{"formula": "ordered In0.25Ga0.75P0.75As0.25", "sg": "Cm", "xc": "PBEsol", "hole conductivity effective mass (directional harmonic mean) [m₀]": 0.152}
{"formula": "Mo2S3Se", "sg": "P3m1", "case": "-3% uniaxial strain along [0001]", "xc": "PBE+D3(BJ)", "hole conductivity effective mass (directional harmonic mean) [m₀]": 0.640, "strain energy [meV per atom]": 4.288, "uniaxial stress (tension positive) [GPa]": -2.538}
{"formula": "NaNbSeS", "sg": "P-6m2", "case": "ε = -2.25% along [0001], all other strain components zero", "xc": "LDA", "hole conductivity effective mass (directional harmonic mean) [m₀]": 0.623, "strain energy [meV per atom]": 4.592, "uniaxial stress (tension positive) [GPa]": -3.344}
{"formula": "Ba2SeI2", "sg": "Ibam", "xc": "PBE", "remark": "doubtful", "hole conductivity effective mass (directional harmonic mean) [m₀]": 2.010}
{"formula": "ordered PbZr0.5Ti0.5O3", "sg": "Amm2", "xc": "PBE", "hole conductivity effective mass (directional harmonic mean) [m₀]": 0.543}
{"formula": "ordered YSc1.5In0.5N3", "sg": "P3m1", "case": "in the Y2Sc3GaN6 lattice", "xc": "PBEsol", "hole conductivity effective mass (directional harmonic mean) [m₀]": 0.396}
{"formula": "ordered In0.25Al0.75P0.5As0.5", "sg": "Pm", "case": "(001) plane strained biaxially by +2.4%, remaining dimensions unchanged", "xc": "PBE", "hole conductivity effective mass (directional harmonic mean) [m₀]": 0.192, "strain energy [meV per atom]": 13.39, "average in-plane stress (tensile positive) [GPa]": 3.635}
{"formula": "zinc metastannate", "sg": "Ibam", "xc": "PBE", "remark": "doubtful", "hole conductivity effective mass (directional harmonic mean) [m₀]": 2.605}
{"formula": "strontium cadmium fluoride (SrCd2F6)", "sg": "P-3m1", "xc": "PBEsol", "remark": "doubtful", "hole conductivity effective mass (directional harmonic mean) [m₀]": 4.290}
{"formula": "Ga2ScBN4", "sg": "P3m1", "xc": "r²SCAN+rVV10", "hole conductivity effective mass (directional harmonic mean) [m₀]": 0.693}
{"formula": "ordered InTe0.5S0.5", "sg": "Fmmm", "xc": "r²SCAN", "remark": "doubtful: the gap is so narrow that the bands may be inverted", "hole conductivity effective mass (directional harmonic mean) [m₀]": 0.331}
{"formula": "thorium cerium oxide (Th2CeO6)", "sg": "Immm", "case": "ε_[001] = +0.8%, uniaxial", "xc": "PBEsol", "remark": "doubtful", "hole conductivity effective mass (directional harmonic mean) [m₀]": 1.231}
{"formula": "ordered Hf0.5Ti0.5O2", "sg": "R-3m", "xc": "PBE", "hole conductivity effective mass (directional harmonic mean) [m₀]": 0.651}
{"formula": "ordered Cd0.5Zn0.5Sc2O4", "sg": "F-43m", "case": "shear strain of +3% between the [110] and [001] directions", "xc": "r²SCAN", "hole conductivity effective mass (directional harmonic mean) [m₀]": 1.039, "strain energy [meV per atom]": 2.882, "τ_shear [GPa]": 2.458}
{"formula": "W3MoO12", "sg": "Cm", "case": "-2.4% uniaxial strain along [100]", "xc": "r²SCAN", "remark": "doubtful", "hole conductivity effective mass (directional harmonic mean) [m₀]": 1.609}
{"formula": "ordered Sn0.25Si0.75O2", "sg": "P3m1", "xc": "PBEsol", "hole conductivity effective mass (directional harmonic mean) [m₀]": 1.916}
{"formula": "AlGaP2", "sg": "P3m1", "xc": "RPBE", "hole conductivity effective mass (directional harmonic mean) [m₀]": 0.317}
{"formula": "YScGa4Al2N8", "sg": "I-4m2", "xc": "PBE", "hole conductivity effective mass (directional harmonic mean) [m₀]": 1.520}
{"formula": "ordered AlSb0.25As0.5P0.25", "sg": "P-42m", "xc": "PBE", "hole conductivity effective mass (directional harmonic mean) [m₀]": 0.220, "G_Hill [GPa]": 37.86, "Young's modulus (Voigt–Reuss–Hill average) [GPa]": 95.10, "elastic constant C11 [GPa]": 100.0, "elastic constant C12 [GPa]": 47.27}
{"formula": "sinoite (disilicon dinitride oxide)", "case": "ε = +2.4% along [100], all other strain components zero", "xc": "PBE", "hole conductivity effective mass (directional harmonic mean) [m₀]": 1.900}
{"formula": "BaBiS2F", "sg": "P4/nmm", "xc": "rev-vdW-DF2", "hole conductivity effective mass (directional harmonic mean) [m₀]": 0.829}
{"formula": "YSc4GaN6", "sg": "Cm", "case": "on the lattice of YSc4InN6", "xc": "r²SCAN", "hole conductivity effective mass (directional harmonic mean) [m₀]": 0.992}
{"formula": "ZrSSe", "case": "nanosheet, in-plane strain: +1.5%, biaxial", "xc": "GFN1-xTB (tight binding)", "hole conductivity effective mass (directional harmonic mean) [m₀]": 0.521, "strain energy [meV per atom]": 3.769, "mean in-plane 2D stress (positive = tensile) [N/m]": 0.921}
{"formula": "ordered GeHf0.5Ti0.5O3", "sg": "I4mm", "case": "at 6 GPa", "xc": "r²SCAN", "hole conductivity effective mass (directional harmonic mean) [m₀]": 0.628}
{"formula": "tetragonal STO", "case": "ε_[001] = +3%, uniaxial", "xc": "PBEsol", "remark": "doubtful", "hole conductivity effective mass (directional harmonic mean) [m₀]": 2.856}
{"formula": "SrSnBr4", "sg": "P4/nmm", "xc": "r²SCAN+rVV10", "hole conductivity effective mass (directional harmonic mean) [m₀]": 1.000}
{"formula": "germania", "sg": "C2/c", "case": "(001) plane strained biaxially by +1.6%, remaining dimensions unchanged", "xc": "PBE", "remark": "doubtful", "hole conductivity effective mass (directional harmonic mean) [m₀]": 7.518}
{"formula": "ordered Ge1.5Si1.5N4", "sg": "P-6", "case": "+1.5% biaxial strain parallel to (0001)", "xc": "PBEsol", "remark": "doubtful", "hole conductivity effective mass (directional harmonic mean) [m₀]": 2.400, "strain energy [meV per atom]": 7.138}
{"formula": "BaMgTe2O7", "sg": "Ama2", "case": "ε_[100] = -1.5%, uniaxial", "xc": "PBE", "remark": "doubtful", "hole conductivity effective mass (directional harmonic mean) [m₀]": 1.683}
{"formula": "calcium titanium oxide (CaTi2O5)", "sg": "Pmmn", "xc": "GFN1-xTB (tight binding)", "remark": "doubtful: it relaxed to a cell whose proportions differ from the given one's by over 8%", "hole conductivity effective mass (directional harmonic mean) [m₀]": 0.684}
{"formula": "Mg3Zn2O5", "sg": "C2/m", "case": "+3% uniaxial strain along [001]", "xc": "PBE", "remark": "doubtful", "hole conductivity effective mass (directional harmonic mean) [m₀]": 0.993}
{"formula": "ordered K1.5Na1.5Cu3As2", "sg": "Cm", "case": "(001) plane strained biaxially by -2.25%, remaining dimensions unchanged", "xc": "PBEsol", "hole conductivity effective mass (directional harmonic mean) [m₀]": 0.423, "strain energy [meV per atom]": 5.324, "average in-plane stress (tensile positive) [GPa]": -1.754}